| formula | space group | case | theory | remark | result |
|---|---|---|---|---|---|
| Al3CuMo2 | P4/mmm, tetragonal | - | PET-OMAD-S (machine-learned potential) | - | volume per atom 14.6 Å3/atom |
| Hf3Pt5 | Pbam | on the lattice of Hf3Rh5 | r2SCAN+rVV10 | doubtful: the average over energy may be far from the value at the Fermi level itself, and can even change the other way | electronic DOS in a window of about ±0.4 eV centered on the Fermi energy 0.501 states/eV per atom |
| C6Cl2F4 | P2_1/c, monoclinic | - | r2SCAN+D3(BJ)-ATM | - | enthalpy of formation -0.71 eV atom⁻¹ |
| Pt3S5Se | R3, rhombohedral | - | r2SCAN+D3(BJ) | - | theoretical energy gap 0.61 eV |